Calculated properties

ordered AuCl0.75Br0.25 [P4/mmm, no. 123] by SevenNet-0 (machine-learned potential) -> lowest zone-centre optic mode frequency (negative when imaginary) -125.0 cm⁻¹
B2 ScRu [Pm-3m, no. 221] by PBE -> density of states N(E) averaged over approximately E_F ± 0.2 eV 0.934 states/eV per atom, average Fermi velocity 5.163 10⁵ m/s